Computed values

compound	space group	theory	remark	result
Ag2 Cu1 O4 Rh1	P2/m	r²SCAN+U	-	spin polarisation at Fermi level 96 %
Ni1 Rh1 Si1	P4/nmm	DFT-r2SCAN	metallic, and in good metals electrons carry most of the heat	bulk over shear modulus 3.00; longitudinal sound speed 6.27 km/s; transverse sound speed 3.01 km/s; mean sound speed 3.39 km/s; Debye temperature 440 K; minimum lattice thermal conductivity 1.3 W/(m K)
Ho3 Nd1 S6	P21/m	DFT-HSE06	4f levels left out	computed band gap 1.80 eV
B1 Ba2 Pt6 Sb1	R-3m	DFT-r2SCAN	-	energy of formation -0.70 eV/atom